First-principles data

Cs2AgAs (Cmcm), neutral Cs monovacancy (V_Cs), 32-atom cell, from the pure elements by SevenNet-0 (machine-learned potential) => formation energy 0.48 eV
Pd2In (C2/m), neutral Pd monovacancy (V_Pd) (next to 6 In and 6 Pd), 36-atom cell, Pd-rich by r²SCAN+D3(BJ) (remark: doubtful: it includes the strain energy of another functional's geometry) => formation energy 1.60 eV
BaZnCr2O8 (R-3), neutral O monovacancy (V_O) (2-fold site), 36-atom cell, from the pure elements by hybrid DFT (HSE06) => formation energy 1.96 eV
In2PbMnCl6 (R-3), neutral In monovacancy (V_In), 30-atom cell, from the pure elements by MS0 (remark: doubtful: it includes the strain energy of another functional's geometry) => formation energy 1.37 eV
Pd8Si2S (P-1), neutral Pd vacancy (13-fold site), 33-atom cell, from the pure elements by vdW-DF2 (remark: doubtful: it includes the strain energy of another functional's geometry) => formation energy -0.49 eV
La3FeAl3Si2 (P31m), neutral Al monovacancy (V_Al), 27-atom cell, from the pure elements by r²SCAN+rVV10 (remark: doubtful: the cells may be in different spin or electronic states, so their differences needn't come from the stated change) => formation energy 0.82 eV
Ba4In2O (P2_1/m), neutral In on the Ba site (In_Ba) (site 1 of 3), 28-atom cell, from the pure elements by r²SCAN+D3(BJ) (remark: doubtful: it includes the strain energy of another functional's geometry) => formation energy 1.50 eV
CuCrS2 (R3m), neutral native Cr interstitial (Cr_i), 28-atom cell, from the pure elements by DFT (r2SCAN) (remark: doubtful: it includes the strain energy of another functional's geometry) => formation energy 1.90 eV